Computed values

r2SCAN+rVV10 gives LaMnC (P4/nmm) a vertical distance between the top and bottom atoms of a layer of 5.14 Å, a layer strain upon isolation from the bulk of -0.7 %, a center-to-center distance between adjacent layers in the bulk of 8.95 Å and a minimum interlayer atom–atom distance of 4.47 Å.

r2SCAN+rVV10 gives Nb3SI3Br3Cl (P3m1) a vertical distance between the top and bottom atoms of a layer of 3.39 Å, a layer strain upon isolation from the bulk of 0.0 %, a center-to-center distance between adjacent layers in the bulk of 6.55 Å and a minimum interlayer atom–atom distance of 3.81 Å.

r2SCAN+rVV10 predicts that Sr2NiPd (R3m) has a vertical distance between the top and bottom atoms of a layer of 3.87 Å, a layer strain upon isolation from the bulk of 1.0 %, a center-to-center distance between adjacent layers in the bulk of 7.87 Å and a minimum interlayer atom–atom distance of 4.59 Å.

r2SCAN+rVV10 predicts that NiFeTe (P-3m1) has a vertical distance between the top and bottom atoms of a layer of 4.55 Å, a layer strain upon isolation from the bulk of 0.0 %, a center-to-center distance between adjacent layers in the bulk of 7.66 Å and a minimum interlayer atom–atom distance of 3.86 Å.